First-principles data

- SrSn4 [C2/c], Pb_Sn center (11-fold site), on 1 of 24 sublattice sites: PET-OMat-S (machine-learned potential) substitutional energy 0.08 eV
- In4N2PSb [Amm2], Te substituting for Sb, 1 in 4: r2SCAN+SOC (remark: doubtful: it includes the strain energy of another functional's geometry) substitutional energy -0.62 eV
- Ga2AlN2P [P6_3mc], Sb_P center, on 1 of 6 sublattice sites: PET-OMat-S (machine-learned potential) substitutional energy 2.30 eV
- stannite copper cadmium tin selenide, S_Se center, on 1 of 16 sublattice sites: PBEsol substitutional energy -0.19 eV
- In4Ga4As3Sb5 [Pmm2], S_Sb center (site 2 of 5), on 1 of 10 sublattice sites: r²SCAN (remark: doubtful) substitutional energy -0.23 eV
- WMo3Se4Te4 [Pmm2], Fe substituting for Mo (site 3 of 3), 1 in 6: r2SCAN+rVV10 substitutional energy 2.19 eV
- dihafnium sulfide [P6_3/mmc], Cu_Hf center, on 1 of 16 sublattice sites: r²SCAN substitutional energy 1.68 eV
- TiTa2B4 [Immm], W substituting for Ta, 1 in 10: HSE06 substitutional energy 0.99 eV
- Ni3Zn4 [P6_3/m], Au_Zn center (next to 9 Ni and 3 Zn), on 1 of 16 sublattice sites: PBEsol substitutional energy 0.52 eV
- Y4Sb3Bi [Pm-3m], As_Bi center, on 1 of 4 sublattice sites: HSE06 (remark: doubtful: it includes the strain energy of another functional's geometry) substitutional energy -1.19 eV
- In5As3S3 [Pm], Sn_In center (next to 4 As), on 1 of 15 sublattice sites: LDA (remark: doubtful: it includes the strain energy of another functional's geometry) substitutional energy 0.91 eV
- K2Pb2O3 [I2_13], Cl_O center, on 1 of 12 sublattice sites: LDA (remark: doubtful: it includes the strain energy of another functional's geometry) substitutional energy 1.55 eV
- CaSn2 [R-3m], In substituting for Sn (6-fold site), 1 in 16: SevenNet-l3i5 (machine-learned potential) substitutional energy 0.14 eV
- In4GaAl3Sb8 [R3m], Cd_In center (site 1 of 2), on 1 of 8 sublattice sites: LDA (remark: doubtful: it includes the strain energy of another functional's geometry) substitutional energy 0.51 eV
- Ca4SmB3O10 [Cm], Sr substituting for Ca (site 1 of 2), 1 in 8: PBEsol substitutional energy 0.38 eV
- tetragonal yttrium disilicide, Ti_Y center, on 1 of 10 sublattice sites: HSE06 substitutional energy 2.03 eV
- Pd6Ge2Sb [P31m], Ga substituting for Sb, 1 in 6: PET-OMat-S (machine-learned potential) substitutional energy -0.67 eV
- fcc rhodium, Sc_Rh center, on 1 of 27 sublattice sites: vdW-DF-C09 (remark: doubtful: it includes the strain energy of another functional's geometry) substitutional energy -2.14 eV
- In5Ga3TeSe7 [P3m1], Hg_In center (site 5 of 5), on 1 of 15 sublattice sites: SevenNet-l3i5+D3(BJ) (machine-learned potential) substitutional energy 0.93 eV
- Y12In3Al [P4/mmm], Tl_In center (site 2 of 2), on 1 of 6 sublattice sites: r2SCAN+rVV10 substitutional energy 0.37 eV
- beta-strontium orthosilicate, Ag_Sr center (8-fold site), on 1 of 8 sublattice sites: SCAN+rVV10 (remark: doubtful: it includes the strain energy of another functional's geometry) substitutional energy 7.85 eV
- Sr2Au4ZnSi3 [C222], Sn substituting for Si (5-fold site), 1 in 9: PBEsol substitutional energy -0.07 eV
- VCo3 [Pm-3m], Ni_V center, on 1 of 8 sublattice sites: PBEsol substitutional energy 2.01 eV
- Lu3Au3Sb4 [I-43d], Hf_Lu center, on 1 of 12 sublattice sites: PET-OMAD-S (machine-learned potential) substitutional energy 1.49 eV